Q: What does vdW-DF give for InAl3O6 [Cm] (remark: doubtful: it includes the strain energy of another functional's geometry)?
A: The ΔHf is -2.8 eV atom⁻¹.

Q: What does MACE-MPA-0 (machine-learned potential) give for monoclinic GaAl3O6 [Cm]?
A: The ΔHf is -2.9 eV atom⁻¹.

When HfO2 (phase not stated) is measured, the formation enthalpy is -271.5 kcal/mol (298 K).
Task: estimate the PBEsol result for anatase HfO2.
Answer: ΔHf -3.7 eV atom⁻¹

Task: estimate the PBEsol result for AgPtCu2Al8 [C222] (remark: doubtful: it includes the strain energy of another functional's geometry).
Answer: ΔHf -0.3 eV atom⁻¹

Task: estimate the LDA result for orthorhombic Al2SeS [Pmn21] (remark: doubtful: it includes the strain energy of another functional's geometry).
Answer: ΔHf -0.8 eV atom⁻¹

Measurements on SiC (phase not stated) find a formation enthalpy of -66.98 kJ/mol (298 K).
Q: What does LAK give for hexagonal SiC [P-6m2] (initially WC-type) (remark: doubtful: it includes the strain energy of another functional's geometry)?
A: The ΔHf is 1.3 eV atom⁻¹.

Q: What does r2SCAN give for MoWN2 [P3m1]?
A: The ΔHf is -0.4 eV atom⁻¹.

Q: What does r2SCAN give for tetragonal Ca5Cl2Br8 [P4/n]?
A: The ΔHf is -2.5 eV atom⁻¹.

Q: What does LDA give for hexagonal TiSTe [P-6m2] (remark: doubtful: it includes the strain energy of another functional's geometry)?
A: The ΔHf is -0.9 eV atom⁻¹.

Task: estimate the rVV10 result for rhombohedral GaAlNSb [R3m].
Answer: ΔHf -0.1 eV atom⁻¹

Task: estimate the PBEsol result for tetragonal TiWNiCu [P4mm].
Answer: ΔHf 0.0 eV atom⁻¹

Q: What does MACE-MPA-0 (machine-learned potential) give for tetragonal SrZrPd4Al4 [P4mm]?
A: The ΔHf is -0.7 eV atom⁻¹.

Q: What does MACE-MPA-0 (machine-learned potential) give for orthorhombic HfZr2TiO8 [Pmm2]?
A: The ΔHf is -3.4 eV atom⁻¹.

Q: What does PBEsol give for LuCuSbI [P3m1]?
A: The ΔHf is -0.3 eV atom⁻¹.

Q: What does SCAN give for monoclinic TaNS [C2/m] (remark: doubtful: it includes the strain energy of another functional's geometry)?
A: The ΔHf is -1.0 eV atom⁻¹.

Q: What does PET-OMat-S (machine-learned potential) give for hexagonal Cd3Y2Pb3 [P-6m2]?
A: The ΔHf is -0.1 eV atom⁻¹.

Task: estimate the PBEsol result for ErRh3C [Pm-3m] (remark: doubtful: the run may have ended in a false, metastable or unconverged electronic or spin state).
Answer: ΔHf -0.4 eV atom⁻¹

As measured, AgBr (Fm-3m) has a formation enthalpy of -100.37 kJ/mol (298 K).
Task: estimate the r2SCAN result for CsCl-type AgBr [Pm-3m].
Answer: ΔHf -0.4 eV atom⁻¹

Task: estimate the r2SCAN result for monoclinic Cd3ZnO4 [C2/m] (remark: doubtful: it includes the strain energy of another functional's geometry).
Answer: ΔHf -1.3 eV atom⁻¹

Task: estimate the SCAN result for hexagonal Ni2HgSn [P-6m2] (remark: doubtful: it includes the strain energy of another functional's geometry).
Answer: ΔHf -0.1 eV atom⁻¹

Q: What does WC give for trigonal Mg6S5Se [P3m1] (remark: doubtful: it includes the strain energy of another functional's geometry)?
A: The ΔHf is -1.4 eV atom⁻¹.

Q: What does PBEsol give for tetragonal La2CdGeO6 [P4/mmm]?
A: The ΔHf is -2.2 eV atom⁻¹.

Q: What does AM05 give for orthorhombic Y2GaAlN4 [Imma] (ordered Imma structure with 62% unlike-atom pairs) (remark: doubtful: it includes the strain energy of another functional's geometry)?
A: The ΔHf is -1.0 eV atom⁻¹.

Q: What does PBE+U give for trigonal CsCrMo2O8 [P-3m1]?
A: The ΔHf is -2.2 eV atom⁻¹.

Task: estimate the PBE result for CrTi6C4Si [P-6m2].
Answer: ΔHf -0.7 eV atom⁻¹

Q: What does PBE give for monoclinic SnGe [P2/c]?
A: The ΔHf is 0.2 eV atom⁻¹.

Task: estimate the r2SCAN result for a two-dimensional structure of VReS4.
Answer: ΔHf -0.9 eV atom⁻¹

Task: estimate the rev-vdW-DF2 result for trigonal AuBiTe2 [P3m1].
Answer: ΔHf 0.1 eV atom⁻¹

Task: estimate the r2SCAN result for alpha-Sr2VO4 [I4/mmm] (remark: doubtful: it includes the strain energy of another functional's geometry).
Answer: ΔHf -3.0 eV atom⁻¹

Q: What does LDA give for D019 Zr3Al (remark: doubtful: it includes the strain energy of another functional's geometry)?
A: The ΔHf is -0.3 eV atom⁻¹.

Task: estimate the PET-OMAD-S (machine-learned potential) result for InGa4AlN6 [Cm].
Answer: ΔHf -0.6 eV atom⁻¹

Task: estimate the RPBE result for tetragonal Fe4Co3Ni [P4/mmm] (remark: doubtful: it includes the strain energy of another functional's geometry).
Answer: ΔHf 0.0 eV atom⁻¹